| Formula | Space group | System | Theory | Remark | Result |
|---|---|---|---|---|---|
| Zn2Hg3CdTe6 | No. 6 | neutral zinc-site vacancy (site 1 of 2), 24-atom supercell, elemental reference states | r²SCAN | - | formation enthalpy 2.27 eV |
| SnAu2Mg | No. 123 | neutral boron interstitial, 32-atom supercell, elemental reference states | LDA | doubtful: it includes the strain energy of another functional's geometry | formation enthalpy 2.10 eV |
| SrGe2I5Br | No. 8 | - | r²SCAN+rVV10 | - | average nearest-neighbor distance around Br (CN = 3) 2.852 Å; average nearest-neighbor distance around I (CN = 3) 3.112 Å |
| GaInSTe | No. 6 | neutral gallium-on-indium antisite (next to 1 In and 3 S), 32-atom supercell, elemental reference states | r²SCAN | doubtful: it includes the strain energy of another functional's geometry | formation enthalpy 0.02 eV |
| CoRhSrAs2(100) surface | No. 119 | 7.8 Å thick film | HSE06 | - | workfunction 4.10 eV |
| CdHg4Se4Te | I-4m2 | (100) surface, 4.4 Å film | vdW-DF-cx | - | ionization potential (IP) 5.27 eV |
| SnAl2Te | No. 122 | neutral tin-site vacancy, 32-atom supercell, elemental reference states | PET-OMat-S+D3(BJ) (machine-learned potential) | - | formation enthalpy 2.11 eV |
| H3CdSI3 | No. 1 | 2D sheet, 4 layers thick | r²SCAN+rVV10 | doubtful | ionization potential (IP) 4.72 eV |
| Al3PdMg3Ge2 | No. 189 | germanium-site arsenic, 25% As-doped | HLE17 | - | mean density of states in a window of roughly ±0.4 eV centred on EF 0.232 states/eV per atom |
| Sc3Au2Cu | P4/mmm | (110) surface, 4.7 Å film | r²SCAN+rVV10+SOC | - | calculated band gap Eg 0.00 eV |
| CuAu5 | No. 65 | - | PBEsol | - | calculated band gap Eg 0.00 eV |
| ULiN2 | No. 141 | - | r²SCAN | - | maximum site-projected spin moment 1.075 μB |
| In2CdGeAs4(100) surface | No. 121 | 6.0 Å thick film | PBEsol | - | electron affinity (EA) 4.39 eV |
| PdAg | P-6m2 | (11-20) surface, 7.0 Å film | HSE06 | - | calculated band gap Eg 0.00 eV |
| LaSc5Zn4 | P4/mmm | - | r²SCAN | - | volume 20.9 A^3/atom |
| In2MnZr2S6 | C2/m | (010) surface, 5.4 Å film | PBEsol | not the ground state | maximum site-projected spin moment 2.617 μB |
| PtCoGe4 | No. 166 | platinum-site nickel, 1-in-4 replacement | r²SCAN+rVV10 | - | energy of substitution 0.53 eV |
| Ga3Al5P5As3 | Cm | neutral P vacancy (site 1 of 5), 32-atom cell | HSE06 | - | calculated maximum gap around the Fermi energy 0.457 eV; calculated energy of the lowest unoccupied state relative to the highest occupied state 0.000 eV |
| D03 Fe3Ga | Fm-3m | Co substituting for Fe (next to 8 Fe), 1 in 24 | PBEsol+DMFT | - | largest paramagnetic-state d-shell local moment at long times 2.351 μB; largest instantaneous d-shell moment m_inst 2.628 μB |
| stannite copper zinc germanium selenide | No. 121 | copper-site tin, 1-in-8 replacement | rMS-RPBEl | doubtful: it includes the strain energy of another functional's geometry | energy of substitution 1.57 eV |
| AlIn6P6Sb | No. 160 | neutral phosphorus-site vacancy (site 3 of 6), cell size N_atoms = 42 | r²SCAN | doubtful | total spin moment ms of the cell 0.111 μB; maximum site-projected spin moment 0.017 μB |
| Cd4Mg2S4TeSe | No. 8 | - | r²SCAN-L | - | direction-averaged hole mass mh (harmonic mean) 0.458 m_0; enthalpy of mixing ΔH_mix from the Imm2 end members MgCd2S2Te and MgCd2S2Se 2.468 meV per atom |
| LaPtInGa2 | P4/nmm | neutral La vacancy, 30-atom cell | HSEsol | - | mean density of states in a window of roughly ±0.4 eV centred on EF 0.402 states/eV per atom |
| Al3In4P6Sb | No. 1 | - | HSE06 | - | calculated maximum gap around the Fermi energy 1.806 eV; calculated energy of the lowest unoccupied state relative to the highest occupied state 1.806 eV |